Q: What does r2SCAN give for an O atom (bonded to 1 In, 1 Ga and 1 Zn; 3.27 Å from the defect) (the lower in coupling of 2 such) at an O vacancy (charge 0; the missing O was bonded to 1 In, 1 Ga and 2 Zn; nearest metals Zn at 1.4 Å, Zn at 1.7 Å, In at 2.3 Å, Ga at 2.7 Å and Ga at 3.1 Å) in InGaZnO4 quenched into the amorphous state at 3 K ps⁻¹ (remark: such values missed their lab check; a learned potential made the glass; includes a lasting rearrangement of the glass)?
A: The ¹⁷O quadrupolar coupling constant C_Q is 3.15 MHz and the asymmetry η_Q of the quadrupole coupling tensor is 0.26.